First-principles data

W2Re2S7Se in P3m1; HSE06+D3(BJ); density of states N(E) averaged over approximately E_F ± 0.4 eV: 0.327 states/eV per atom
WC-type tungsten mononitride; DFT (PBEsol); density of states N(E) averaged over approximately E_F ± 0.4 eV: 0.516 states/eV per atom; shear modulus (VRH average): 180.4 GPa; modulus of elasticity (Hill average): 471.6 GPa; elastic modulus C11: 685.1 GPa; elastic modulus C12: 207.9 GPa; elastic modulus C13: 285.2 GPa [observed: WN (phase not stated): Young's modulus = 390 GPa (single crystal)]
CuAg₂SbTe₄ in No. 65; MS0; density of states N(E) averaged over approximately E_F ± 0.4 eV: 0.462 states/eV per atom
TaV₂N₃ (tantalum vanadium nitride) in No. 186; DFT (PBEsol); density of states N(E) averaged over approximately E_F ± 0.4 eV: 0.538 states/eV per atom; shear modulus (VRH average): 63.47 GPa; modulus of elasticity (Hill average): 175.8 GPa; elastic modulus C11: 319.3 GPa; elastic modulus C12: 183.0 GPa; elastic modulus C13: 207.6 GPa
MnPd₃O₆ (manganese palladium oxide) in No. 65; AM05; density of states N(E) averaged over approximately E_F ± 0.4 eV: 0.367 states/eV per atom; spin polarisation near the Fermi level: -10.76 %; largest local spin magnetic moment μ_spin: 4.004 μB
NiPdIn2 in P4/mmm; DFT-LDA; density of states N(E) averaged over approximately E_F ± 0.4 eV: 0.401 states/eV per atom; mixing energy relative to PdIn and NiIn in the Pm3̄m structure: 30.36 meV per atom
Nb2MoIn9 in Fmmm; r2SCAN meta-GGA; density of states N(E) averaged over approximately E_F ± 0.4 eV: 0.307 states/eV per atom; spin polarisation near the Fermi level: 34.93 %; highest Γ-point phonon frequency of the simulation cell: 190.1 1/cm; largest local spin magnetic moment μ_spin: 0.903 μB; mixing energy relative to MoIn₃ and NbIn₃ in the I4/mmm structure: 13.06 meV per atom
Mn2FePt9 in P-3m1; DFT (PBEsol); density of states N(E) averaged over approximately E_F ± 0.4 eV: 0.815 states/eV per atom; spin polarisation near the Fermi level: 4.05 %; shear modulus (VRH average): 105.8 GPa; modulus of elasticity (Hill average): 278.9 GPa; elastic modulus C11: 418.2 GPa; elastic modulus C12: 186.1 GPa
Ca₃La₃AlGa₂Si₃ in No. 5; TASK; density of states N(E) averaged over approximately E_F ± 0.4 eV: 0.360 states/eV per atom
GeSi₅C₅Sn in No. 156, +1.6% biaxial strain in the (0001) plane; PBEsol+D3(BJ); density of states N(E) averaged over approximately E_F ± 0.4 eV: 0.103 states/eV per atom
Y₆Sb₃AsSe₂ in No. 5; revTPSS; density of states N(E) averaged over approximately E_F ± 0.4 eV: 0.310 states/eV per atom
WTa5C6 in C222; r2SCAN+SOC; density of states N(E) averaged over approximately E_F ± 0.4 eV: 0.366 states/eV per atom